MACE-MPA-0 (machine-learned potential) predicts that CaZn3In [I4mm] has a shear modulus (Hill average) of 15.51 GPa, a Young's modulus (Hill average) of 41.64 GPa, an elastic constant C11 of 51.94 GPa, an elastic constant C12 of 35.24 GPa, an elastic constant C13 of 40.11 GPa and an elastic constant C33 of 70.17 GPa.